With DFT (PBEsol), we obtain for the (010) surface of InGaPSb [Cm] (6.3 Å film) an ionization potential of 4.96 eV.
Calculations on Cu2SiSeTe2 (110) [Cmc21] (12.1 Å thick layer) with DFT (PBEsol) yield an ionization potential of 4.82 eV.
With TASK, we obtain for FrAt (110) [Pm-3m] (13.2 Å thick layer) an ionization potential of 4.87 eV.
Calculations on La2ScInO6 (010) [P21/c] (11.3 Å thick layer) with DFT (PBEsol) yield an ionization potential of 5.53 eV.
With BLYP, we obtain for CaZnPH (11-20) [P63mc] (9.9 Å thick layer) an ionization potential of 3.72 eV.
With hybrid DFT (HSE06), we obtain for the (110) surface of NaTl2AlF6 [Fm-3m] (11.7 Å film) an ionization potential of 7.47 eV.
With DFT (PBEsol), we obtain for Al3B2As5 (100) [I-4m2] (3.7 Å thick layer) an ionization potential of 5.05 eV.
Calculations on Sc2Te3 (010) [C2/c] (18.3 Å thick layer) with DFT (PBEsol) yield an ionization potential of 4.73 eV.